{"formula": "AsSeO", "sg": "I4/mmm, tetragonal", "xc": "MACE-MPA-0 (machine-learned potential)", "remark": "without LO-TO splitting", "top zone-centre optical mode [cm-1]": 394}
{"formula": "NaAlSe2", "sg": "C2/c, monoclinic", "xc": "HSE06 hybrid DFT", "E_form [eV/atom]": -1.18}
{"formula": "MgHg2Zn3Se6", "sg": "P3m1, trigonal", "xc": "DFT-LDA", "mean atomic volume [Å3/atom]": 24.4}
{"formula": "Sn4Ge2Si3C3", "sg": "P1", "xc": "DFT (PBEsol)", "remark": "doubtful: it relaxed to a cell whose proportions differ from the given one's by over 8%", "calculated Vickers hardness (empirical relation) [GPa]": 6.447, "polycrystalline longitudinal elastic wave velocity v_l [km/s]": 5.168, "aggregate shear-wave velocity V_S [km/s]": 2.850, "Debye characteristic temperature from elastic data [K]": 351.4}
{"formula": "HgGa2PbBr4", "sg": "C2/m, monoclinic", "xc": "HISS+SOC", "calculated VBM–CBM gap [eV]": 2.17}
{"formula": "Ti2W2CN3", "sg": "Pmm2, orthorhombic", "xc": "rVV10", "remark": "doubtful: the average over energy may be far from the value at the Fermi level itself, and can even change the other way", "density of states within about 0.2 eV of the Fermi energy [states/eV per atom]": 0.314}
{"formula": "Sn3GeS2Se6", "sg": "Pm", "xc": "rVV10", "E_form [eV/atom]": -0.28}
{"formula": "MnFe2Al3", "sg": "P4/mmm, tetragonal", "case": "at 4 GPa", "xc": "DFT (PBEsol)", "volume strain ε_V [%]": -2.150}
{"formula": "Ti6InBi", "sg": "P-6m2, hexagonal", "xc": "r2SCAN meta-GGA", "E_form [eV/atom]": -0.17}
{"formula": "BaPtZn", "sg": "P-6m2", "xc": "DFT (PBEsol)", "wavenumber of the lowest-lying optical phonon at the Brillouin zone centre (negative if imaginary) [cm-1]": 70.27, "phonon contribution to the basal-plane electrical resistivity at 300 K [μΩ-cm]": 15.91, "phonon-limited resistivity along the c axis at 300 K [μΩ-cm]": 32.14, "dimensionless electron–phonon coupling λ_el-ph": 0.231, "electron mean free path at 300 K [nm]": 13.26}
{"formula": "BaZnGe", "sg": "P63/mmc, hexagonal", "case": "+2.4% biaxial strain in the (0001) plane", "xc": "r2SCAN meta-GGA", "density of states within about 0.2 eV of the Fermi energy [states/eV per atom]": 0.129, "total energy per atom referenced to zero strain [meV/atom]": 8.867, "mean in-plane stress σ_∥ (positive = tensile) [GPa]": 2.173}
{"formula": "Zr3TaN", "sg": "Pm-3m, cubic", "xc": "DFT-LDA", "mean atomic volume [Å3/atom]": 17.2}